First-principles data

At the DFT-r2SCAN level, the Si_Ga defect in ZnInGaO4 in R3m, No. 160 (ordered model, q = +1) shows an on-site IFC of Si (softest axis) of 18.5 eV/Å², a Si self-force constant in the principal direction of intermediate stiffness of 35.4 eV/Å² and a Si self-force constant along the stiffest principal axis of 35.4 eV/Å². According to DFT-r2SCAN, the Si_N defect in c-BN (charge state +2, 3 unpaired electrons) has a diagonal element of the isotropic on-site force-constant matrix of Si of 27.6 eV/Å². At the DFT-r2SCAN level, the Si_P defect in zincblende AlP (charge state -1) shows a diagonal element of the isotropic on-site force-constant matrix of Si of 13.4 eV/Å². At the DFT-PBEsol level, the Si_i defect in corundum (Al2O3) (charge state +4) shows an on-site IFC of Si (softest axis) of 30.5 eV/Å², a Si self-force constant in the principal direction of intermediate stiffness of 30.5 eV/Å² and a Si self-force constant along the stiffest principal axis of 47.7 eV/Å².